DFT results

| Crystal | Space group | System | Theory | Remark | Result |
|---|---|---|---|---|---|
| Si30B8O72 glass (a borosilicate with cation ratio B:Si = 4:15) | - | one H2O molecule, at one cell's bottleneck, in a ring of 8 Si, 2 B and 10 O atoms, centred 2.24 Å from the nearest atom of the undisturbed glass, closest contact H to O 2.07 Å | transition-state theory on r2SCAN+rVV10 | not checked against measurements; the glass is a bond-switching model; may hold only below about 10^5 Pa; uncertain by an order of magnitude or more; a real film may be far more permeable | common logarithm of that cell's permeation coefficient in mol/(m s Pa) for a dilute gas at 25 °C -12.8 |
| product complex of the gas-phase Cl/acac exchange between Co(acac)2 and SiCl4, giving Co(acac)Cl + SiCl3OC(CH3)(CHC(CH3)(O)) | - | quartet; acac: acetylacetonate | ωB97X-D3(BJ) | - | S − ΣS(free reactants) at 298 K, 1 bar -165.8 J/(mol K); length of the additional Co-Cl bond between the two reactants 2.39 Å; order of the additional cobalt-chlorine bond between the two reacting species from Mayer analysis 0.44; q_Hirshfeld (first reactant fragment) 0.29 e; fragment spin population of reactant 1 2.85 |
| amorphous ZnSnO3 | - | reaction Zn-O + NH3 → Zn-NH2 + H-O of one molecule with one Zn-O bond, at the bond with the lowest transition state found | r2SCAN+rVV10 | barely checked against measurements; a learned potential made the glass; probably about 0.2 eV too low, to judge by coupled cluster on molecules; the search is unsure in glasses with a metal; a higher saddle may lie on the way | energy barrier relative to the most stable pre-reaction complex at the bond 0.59 eV |
| amorphous SiO2 with 4.1 OH groups/nm² | - | V atom (in ClOV; bonded to O and Cl, and to 2 O of the surface) of the adsorbed product of the step O-H* + O-VOCl2* → (O)2VOCl* + HCl (earlier: VOCl3 binds at O-H and loses Cl as HCl), coverage 0.69 per nm² | r2SCAN ΔSCF on r2SCAN+rVV10 geometries | not checked against measurements; one small patch, and a learned potential made the glass; the surface is metastable, as it has a lower form; the product may have lower forms; less sure, as electrons probably drifted into a level that the hole pulls down; less sure for a transition metal in a compound | V 2p3/2 core-level shift relative to V bonded to O and 3 Cl in gas-phase VOCl3 -0.49 eV; final-state part of the V 2p3/2 XPS binding-energy shift relative to V bonded to O and 3 Cl in isolated VOCl3 -0.75 eV |
| hydroxylated (-111) surface of monoclinic ZrO2 with 4.5 bridging OH groups per nm² | - | C atom (bonded to N and 2 C; C-N 1.35 Å, C-C 1.40 to 1.41 Å) of intact adsorbed benzotriazole, coverage 0.75 per nm² | PBEsol ΔSCF on r2SCAN+rVV10 geometries | not checked against measurements; at best metastable, as a reacted form is lower; a bond of the surface opens | core-level C 1s binding-energy shift (relative to C bonded to N and 2 C in gaseous benzotriazole, 1.36, 1.39 and 1.41 Å from its heavy neighbours) -0.89 eV |
| HfO2 | Pca2_1 | F–Ti defect pair (F_{O}–Ti_{Hf}), charge +2, spin 1/2, on the O site with 3 Hf at a mean 2.10 Å, about C1 symmetry, nucleus: Ti with 6 O at 1.88 to 2.10 Å and 1 F at 2.47 Å, part of the defect, 2.1 Å from the atom with the most spin | DD-PBE0 on HSE06 geometries | transition-metal guests' couplings missed their lab check; the electron may be partly the host's own; the orbital term is left out, and may be large | A_dip(⁴⁷Ti) (A∥ = A_iso + 2A_dip) 0.22 MHz |
| bare (0001) face of beta-Si3N4 | - | Si atom (in C6H17N2Si; bonded to 2 C and 2 N, and to N of the surface) of reacted SiMe2(NMe2)2 (split into C6H17N2Si (on N and Si) and H (on N)), coverage 0.67 per nm² | r2SCAN+rVV10 | the surface is metastable, as it has a lower form; other products may be lower | minimum Si–C bond length 1.91 Å; d_max(Si–C) 1.96 Å; minimum Si–N bond length 2.06 Å; d_max(Si–N) 2.14 Å; d(Si–N_surf) 1.89 Å; height above the topmost non-hydrogen atom of the adsorbate-free surface 1.3 Å |
| α-PbO2-type TiO2 with 2 W for Ti and 1 Ti vacancy in 16 formula units | - | lowest arrangement found, stress-free | DFT (LDA) | the same calculation in r2SCAN+rVV10 missed its lab check; these methods wrongly put other TiO2 phases below rutile; the α-PbO2-type cell's phonons weren't tested | ΔE_tot w.r.t. the rutile-type phase 3.1 meV per formula unit |
| c-BN | - | Si–vacancy defect pair (Si_{B}–Vac_{B}), charge -1, spin 1/2, about Cs symmetry, nucleus: N with 2 B at 1.47 Å and 1 Si at 1.62 Å, 2.64 Å from the atom with the most spin | r2SCAN on HSE06 geometries | - | ¹⁴N nuclear quadrupole coupling constant -2.51 MHz; integrated spin magnetization in the atom's Voronoi volume 0.030 electrons |
| Mg3CdTe4 | P-43m | Zr on Mg's site, an ordered alloy, with the pure elements as reservoirs | r2SCAN+rVV10 with HSE06 band edges | not checked against measurements | energy of defect formation with the Fermi level at the gap centre 1.45 eV; thermodynamically stable charge state at E_F = E_VBM + E_g/2 1 e |
| aqueous conversion of [VO(HPO4)(H2O)4] (distorted octahedral, doublet, ligand bound by 1 phosphoryl O, protonated at phosphoryl O) to [VO(HPO4)(H2O)3] (octahedral, doublet, ligand bound by 2 phosphoryl O, protonated at phosphoryl O) | - | balanced by liquid water; ligand, in any protonation state: phosphate | PBE0-D3(BJ)/SMD//B3LYP-D4 with no outer waters | not checked against measurements | standard Gibbs free energy change at 25 °C -1.1 kJ/mol |
| initially bare ZrN(100), after adsorbing 1.2 O per nm² | - | reaction 1/2 O2(g) → O(surface), 0.84 nm² cell | r2SCAN+rVV10 | not checked against measurements; a rebuilt layer, which a real surface needn't reach | coverage-averaged reaction energy, 0 → this coverage -3.63 eV |